Simulation summary

Task: estimate the vdW-DF result for monoclinic Sc₃Se₂S₂ in No. 12 (remark: doubtful: it includes the strain energy of another functional's geometry).
Answer: formation energy -2.0 eV per atom

Q: What does SevenNet-0 (machine-learned potential) give for PdNiInSn in P4mm?
A: The formation energy is -0.2 eV per atom.

Q: What does MACE-MPA-0 (machine-learned potential) give for monoclinic MnSn in No. 12?
A: The formation energy is 0.0 eV per atom.

Task: estimate the vdW-DF2 result for triclinic Ga₆AlBN₄As₄ in No. 1 (remark: doubtful: this method may have relaxed the cell to another structure than the given one).
Answer: formation energy -0.1 eV per atom

Q: What does TM give for Ba2SrCu3As3 in R32 (R32 order with 58% unlike pairs) (remark: doubtful: it includes the strain energy of another functional's geometry)?
A: The formation energy is -0.8 eV per atom.

Q: What does BEEF-vdW give for Ca2AgGe2 in C2/m (remark: doubtful: it includes the strain energy of another functional's geometry)?
A: The formation energy is -0.5 eV per atom.

Q: What does MS-B86bl give for cubic potassium astatide in No. 225?
A: The formation energy is -1.6 eV per atom.

Q: What does PBEsol give for hexagonal Os₆BSi₂ in No. 189?
A: The formation energy is 0.0 eV per atom.

Q: What does HSE06 give for hexagonal Nb₃TiSi₂Sn₂ in No. 187 (remark: doubtful: it includes the strain energy of another functional's geometry)?
A: The formation energy is -0.3 eV per atom.

Q: What does PET-OMat-S (machine-learned potential) give for monoclinic Cu₂SnTe₃ in No. 9 (P1 order)?
A: The formation energy is -0.1 eV per atom.
As measured, Cu2SnTe3 (phase not stated) has a formation enthalpy of -118.7 kJ/mol (298 K, EMF).

Q: What does optB88-vdW give for SbGaCl6 in R-3 (remark: doubtful: it includes the strain energy of another functional's geometry)?
A: The formation energy is -1.1 eV per atom.

Q: What does PET-OMat-S (machine-learned potential) give for tetragonal CoAl₈ in No. 139?
A: The formation energy is -0.1 eV per atom.